First-principles data

[r²SCAN+rVV10] AgNi7 in P4/mmm: magnetic moment = 0.6 μ_B/atom
[HSE] hexagonal ZrMoP (zirconium molybdenum phosphide) in P-62m, no. 189: heat of formation = -1.1 eV atom⁻¹